- 3-atom ruthenium nucleus on the clean TaC(100) surface, unreacted with the surface: r²SCAN+rVV10 (remark: this method missed its lab check) energy of the heaped or upright form less the flat-lying form 1.97 eV